{"formula": "H interstitial in amorphous In-Ga-Sn-O (In:Ga:Sn = 1:1:1)", "case": "11 sampled electron trap sites, EF at the CBM", "xc": "HSE06 (relaxed in HSE06)", "remark": "a learned potential made the glass; not checked against measurements", "fraction of sites with stable charge state +1 [%]": 100}
{"formula": "substitutional hydrogen on an oxygen site, H_O, in amorphous indium silicon zinc oxide (In:Si:Zn = 3:1:2)", "case": "12 sampled electron trap sites, EF at the CBM", "xc": "DD-PBE0", "remark": "a learned potential made the glass; not checked against measurements", "fraction of sites with stable charge state +1 [%]": 83, "fraction of sites with stable charge state -1 [%]": 17}
{"formula": "one H bound in an O vacancy of amorphous InGaSnZnO (atomic ratio In:Ga:Sn:Zn = 2:1:1:2)", "case": "12 sampled electron trap sites, EF at the CBM", "xc": "HSE06 (relaxed in HSE06)", "remark": "a learned potential made the glass; not checked against measurements", "fraction of sites with stable charge state +1 [%]": 100}